Calculated properties

| compound | symmetry | method | C33 [GPa] | C44 [GPa] | C66 [GPa] |
|---|---|---|---|---|---|
| orthorhombic Ca2CuO3 | Immm | DFT-LDA | 315 | 109 | 47.4 |